Computed values

crystal	space group	system	functional	remark	me* [m_0]
GeSn2N4	P2_1/m	[100], [010] shear strain component = +3.6%	PBEsol	-	0.13
HfSiC2	R3m	+1.5% (0001) biaxial strain	PBEsol	doubtful	0.86
Mg3Cd3Zn2O8	Pmm2	-	r2SCAN	-	0.24
orthorhombic FeS2	-	+1.5% (001) biaxial strain	LDA	-	1.42
CaBaF4	R-3m	+0.75% (11-20) biaxial strain	PBE	-	0.51
GeSi15	Amm2	-	revTPSS	doubtful	0.26
TiSiC2	P3m1	-	RPBE	doubtful	0.26
Sn2SSe	Amm2	-	r2SCAN+rVV10	-	0.22
Ge3Si3N8	Cc	+2% biaxial strain in the (100) plane	r2SCAN+D3(BJ)-ATM	-	0.35
Sc2CdO4	Fd-3m	-	RPBE	-	0.37
Sc2GeSiO7	Cm	-0.8% (001) biaxial strain	PBEsol	-	2.31
Al3B4N7	Cm	under 2 GPa pressure	vdW-DF-C09	-	0.56